First-principles data

Formula  Space group  Case  Theory  Result  measured
Pb3S2Te  C2/c  Ag substituting for Pb (site 1 of 2), 1 in 18  DFT-r2SCAN  cell length a 7.568 angstrom; lattice constant b 13.03 angstrom; c 7.548 angstrom; avg. dopant–NN distance (6 neighbors) 3.099 angstrom; change in cell volume per atom -1.188 %  -
monoclinic Al₄Zr₂C₅  C2/m  Mo substituting for Zr, on 1 of 6 sublattice sites  DFT (LDA)  density of states N(E) averaged over approximately EF ± 0.4 eV 0.195 states/eV per atom  -
orthorhombic Co₅Al₆  Immm  -  MACE-MPA-0 (machine-learned potential)  K0 166 GPa  -
beta-NaBH₄  P4₂/nmc  -  DFT-r2SCAN  enthalpy of formation -0.4 eV per atom  NaBH4 (I, Fm-3m): formation enthalpy -43.82 kcal/mol
HfTi2VO8  Immm  -  DFT-HSE06  maximum local spin moment 0.846 Bohr magnetons  -
YAgSe2  P-421m  (100) surface, 9.9 Å film  DFT-HSE06  surface energy γ 0.5 J/m^2  -
Li2AgTlCl6  R3  Sn substituting for Tl, 1 in 4  DFT-r2SCAN  cell length a 6.565 angstrom; c 18.18 angstrom; avg. dopant–NN distance (6 neighbors) 2.466 angstrom; change in cell volume per atom 1.314 %  -
C54 TiSi2  Fddd  Cd substituting for Si, 25% Cd  WC  density of states N(E) averaged over approximately EF ± 0.4 eV 0.754 states/eV per atom  -